Computed values

formula  symmetry  system  method  remark  result
amorphous indium gallium zinc oxide with an atomic ratio of In:Ga:Zn = 2:1:2  -  O atom (bonded to 1 In and 2 Zn; 2.89 Å from the defect) at an O vacancy holding one H (charge +1; as H on metal; the missing O was bonded to 2 In and 1 Zn; nearest metals In at 2.1 Å, Zn at 2.5 Å, Zn at 2.6 Å, In at 2.7 Å and Zn at 3.2 Å)  LAK on r2SCAN geometries  such values missed their lab check; a learned potential made the glass  C_Q(¹⁷O) 4.79 MHz
amorphous indium gallium zinc oxide with an atomic ratio of In:Ga:Zn = 1:1:2  -  O atom (bonded to 2 In, 1 Ga and 1 Zn; 3.65 Å from the defect) at interstitial H (charge -1; as H on metal; nearest metals Ga at 1.6 Å, In at 2.2 Å, Zn at 2.6 Å, Zn at 2.7 Å and Ga at 3.6 Å)  r²SCAN  not checked against measurements; a learned potential made the glass; usually not the lowest form at this charge; includes a lasting rearrangement of the glass; without the cell's charged background, about 0.2 eV higher per unit of positive charge; with the core hole its sign may differ  O 1s binding energy shift in the initial-state approximation, relative to the O mean in the pristine film 0.15 eV; change in the atom's initial-state O 1s binding energy on introducing the defect 0.16 eV
N out-diffusion at the Mo(111) surface  -  weakest-bound of 5 N adatoms per supercell (9.7 atoms/nm²), from its preferred site 2.15 to 4.3 Å below the surface to its preferred subsurface site in the top 2.15 Å, others still adsorbed  BEEF-vdW on rescaled rev-vdW-DF2 geometries  not checked against measurements; the layer reconstructs the surface, and other reconstructions may be lower; a whole plane shifted sideways, so it may depend on the slab's size; the saddle leads to a state with another adatom moved  overall activation energy (no ZPE) 0.88 eV
ZrSiO4  I41/amd  N on O's site next to a vacancy of O, charge +3, atom: O with 1 N at 1.56 Å, 1 Si at 1.72 Å and 1 Zr at 2.18 Å, 1.6 Å from the defect  PBEsol ΔSCF on r2SCAN geometries  such values missed their lab check  ΔBE(O 1s) vs. defect-free bulk 2.91 eV
Si–Ge bond cleavage in SiH₂(GeH₃)-GeH₃ (a cluster model of SiGe) by F⁻ in aqueous solution  -  6 additional explicit H₂O, etchant at 1 mol L⁻¹, associative reaction path  ωB97M-V/SMD//B3LYP-D4  this method missed its lab check  Gibbs free energy of the product complex relative to the separated reactants at 25 °C -25.0 kJ mol⁻¹
amorphous indium-gallium oxide (1:2 In:Ga)  -  O atom (bonded to 3 In; to 4 In without the defect; 3.12 Å from the defect) at interstitial H (charge -1; as a hydroxyl; nearest metals Ga at 2.5 Å, In at 2.7 Å, Ga at 3.1 Å, In at 3.2 Å and Ga at 3.2 Å)  r²SCAN  such values missed their lab check; a learned potential made the glass; the structure isn't a minimum in HSE06; metals trap two of the electrons, and in HSE06 such forms are almost never as stable as charge +1; includes a lasting rearrangement of the glass  C_Q(¹⁷O) 5.25 MHz; η (EFG) 0.18
amorphous gallium-zinc oxide (1:5 Ga:Zn)  -  O atom (bonded to 1 Ga and 2 Zn; 2.79 Å from the defect) at an O vacancy (charge 0; the missing O was bonded to 4 Zn; nearest metals Zn at 1.5 Å, Zn at 1.8 Å, Zn at 1.9 Å, Zn at 2.5 Å and Zn at 3.3 Å)  r²SCAN  such values missed their lab check; a learned potential made the glass  C_Q(¹⁷O) 5.63 MHz; η (EFG) 0.27
the aqueous equilibrium [Ta(C6H5O7)(OH)3]⁻ ⇌ [TaO(C6H5O7)(OH)2]²⁻ + H⁺  -  ligand, in any protonation state: citrate  ωB97M-V/C-PCM//B3LYP-D4 with no outer waters and a literature proton hydration energy  the same calculation in ωB97M-V/SMD missed its lab check  −log₁₀ Ka (T = 25 °C) 7.2
AlGaSb₂  P-4m2  Al-site Y, ordered alloy, chemical potentials referenced to the elemental phases  rev-vdW-DF2 with HSE06 band edges  not checked against measurements  formation energy ΔEf with the Fermi level at the center of the bandgap 0.28 eV; defect charge state q (EF at midgap) 0.00 e
SiMe3(NHSiMe3) adsorbed on chlorinated rutile TiO2(110), with 2.6 terminal Cl and 2.6 bridging Cl per nm²  -  coverage 0.87 per nm², intact  r2SCAN+rVV10  -  Bader charge on the adsorbate (net, positive for electron loss) 0.09 e; vacuum level shift ΔE_vac due to adsorption -0.41 eV
ZrF₄ + Al(N(CH₃)₂)3 → Zr(N(CH₃)₂)F₃ + Al(N(CH₃)₂)2F (ligand exchange, gas phase)  -  -  r2SCAN-D4//ωB97X-D3(BJ)  not checked against measurements  ΔH_rxn at 298 K -3.1 kJ mol⁻¹
a free-standing (101) film of 8 cation layers cut from polar orthorhombic (Pca21) Hf0.5Zr0.5O2  -  polar axis c, Hf and Zr in alternate planes, at -3% biaxial strain, bare  r2SCAN+rVV10  not checked against measurements; it may have no barrier to the lower form; only metastable  vertical distance from cation layer 7 to cation layer 8, counted from the surface with positive bound charge 1.727 Å
β-Si₃N₄  -  Si-site Cd, charge -1, spin 1/2, about Cs symmetry, nucleus: N with 3 Si at 1.72 to 1.74 Å, 2.73 Å from the atom with the most spin, mean of 2 alike  r2SCAN on HSE06 geometries  in a test radical the isotropic part was over 25% off the all-electron value  isotropic part of the nitrogen-14 hyperfine tensor 1.81 MHz; axial part b of the ¹⁴N hyperfine interaction (A∥ = a_iso + 2b) 1.66 MHz
the aqueous cleavage of the Si-N bond of Si(NH2)3-N(SiH3)2 (a cluster model of silicon nitride) by water (helped by H3PO4)  -  3 further explicit waters, etchant at 1 mol/L, associative path  ωB97M-V/SMD//B3LYP-D4  this method missed its lab check; in ωB97M-V/SMD it lies below a neighboring minimum, so is no barrier from that side  G(TS5) − G(separated reactants) for H transfer at 25 °C -47.7 kJ mol⁻¹
gaseous AsFBr2  -  name: dibromofluoroarsine  G0W0@ωB97X-D3(BJ)//ωB97X-D3(BJ)  -  IE of occupied level 7, numbered from the top with degenerate levels merged 15.9 eV; IE of occupied level 8, numbered from the top with degenerate levels merged 16.1 eV
dissociation of adsorbed Si₃H₈ into SiH₃SiHSiH₃* and H* on Si-terminated Mo₃Si(110) bearing 3.7 PF₃ per nm²  -  periodic surface cell of 1.35 square nanometres  r2SCAN+rVV10//rev-vdW-DF2  the same calculation in rev-vdW-DF2 missed its lab check on clean surfaces' barriers; the layer rearranges into a higher form than its reference, and a lower one may exist; the barrier may be too high, as the path starts above the reactants' lowest state  activation energy (Ea) relative to the adsorbed reactant state 0.86 eV; reverse activation barrier from the separately adsorbed products 0.90 eV